Computed values

The Ti_{i} defect in monoclinic hafnium oxide (charge -1, spin 1/2, about C1 symmetry, nucleus: Hf with 7 O at 2.03 to 2.27 Å, 5.09 Å from the atom with the most spin) was studied in DD-PBE0 on HSE06 geometries (remark: hardly checked against measurements for such a metal; the orbital term is left out, and may be large; the isotropic part lacks core polarization), where its isotropic hyperfine coupling constant of ¹⁷⁷Hf equals 8.65 MHz and its ¹⁷⁷Hf anisotropic hyperfine parameter b (A∥ = a + 2b) equals -0.23 MHz.
Within DD-PBE0 on HSE06 geometries, the Cu_{Hf} defect in ordered Hf0.5Zr0.5O2 (space group Pc, No. 7) (polar orthorhombic phase, Hf and Zr in alternate (001) planes, charge +1, spin 2, about C1 symmetry, nucleus: Hf with 7 O at 2.09 to 2.21 Å, 3.82 Å from the atom with the most spin) (remark: hardly checked against measurements for such a metal; this charge is never the stable one; a lower, rearranged state exists; the isotropic part lacks core polarization) is found to have an isotropic hyperfine coupling constant of ¹⁷⁷Hf of -4.91 MHz and a ¹⁷⁷Hf anisotropic hyperfine parameter b (A∥ = a + 2b) of 0.10 MHz.
Within r2SCAN on HSE06 geometries, the V_{O} defect in zircon-type hafnium silicate (charge -3, spin 1/2, about Cs symmetry, nucleus: Hf with 8 O at 2.09 to 2.38 Å, 5.79 Å from the atom with the most spin) (remark: hardly checked against measurements for such a metal; the state is in doubt; the orbital term is left out, and may be large; the isotropic part lacks core polarization) is found to have an isotropic hyperfine coupling constant of ¹⁷⁷Hf of -7.47 MHz and a ¹⁷⁷Hf anisotropic hyperfine parameter b (A∥ = a + 2b) of -0.41 MHz.